- SrMg2Zn2Sn2 [No. 166]: DFT (r2SCAN) incompressibility 44 GPa